With rev-vdW-DF2, we obtain for an ordered monolayer of the thiol C6H6S (R-SH → RS* + H*, R = phenyl, H* on a surface anion) on adsorbate-free anatase TiO2(101) (2.58 molecules/nm², 1 per cell) (remark: this kind of calculation missed its lab check; such tilts were far too large; protons moved, so the layer isn't quite the equation's product) an angle between the chain axis and the surface normal of 72 degrees.